Simulation summary

FeGaRuO6 (#163) was studied in r2SCAN+U, where its calculated VBM–CBM gap equals 0.00 eV.